At the PET-OMat-S (machine-learned potential) level, rhombohedral AuInSSe in No. 160 shows a formation energy of -0.19 eV atom⁻¹.

According to PBEsol, trigonal YAl3Ga2N6 in No. 156 (-1.2% isotropic strain within the (0001) plane) has a cell volume per atom of 9.4 Å³ per atom.

At the PBEsol level, GeHfO4 in P321 (remark: doubtful) shows a direction-averaged hole mass m_h (harmonic mean) of 3.534 m₀.

At the PET-OMat-S (machine-learned potential) level, CuCd in Pm-3m (+1.5% biaxial strain in the (001) plane, other dimensions held) (remark: without LO-TO splitting) shows a highest phonon wavenumber at q = 0 (without LO–TO splitting) of 144 cm⁻¹.

According to PBE, rhombohedral Pb3W2O9 in No. 167 has an effective mass of electrons of 1.71 m₀.

According to PBEsol, Sn2GeSiO8 in Pmmm has a lattice constant a of 3.008 Å, a lattice parameter b of 6.415 Å, a unit-cell parameter c of 6.520 Å, a D_calc of 6.153 g/cm3, a mean distance to the closest neighbouring atom of 1.908 Å and a distance from oxygen to the closest atom in its first coordination shell of 1.812 Å.

According to optB88-vdW, monoclinic PtNiGe2 in No. 11 has a cell volume per atom of 15.7 Å³ per atom.

At the GW (G₀W₀@PBE) level, trigonal ZrSnO4 in No. 164 ((0001) in-plane biaxial strain of +1.5%, no out-of-plane cell relaxation) shows a computed E_gap of 3.24 eV.